According to WC, Cu2SiTe3 (Imm2) (P = 2 GPa) has a calculated band gap of 0.0 eV.
According to r²SCAN+D3(BJ), gallium chloride (GaCl3) (P-1) (P = 2 GPa) has a calculated band gap of 4.3 eV.
At the DFT (r2SCAN) level, GaAlPAs (Pmm2) shows a calculated band gap of 1.6 eV.
At the DFT (LDA) level, Ta2MnPd9 (P4/mmm) shows a calculated band gap of 0.0 eV.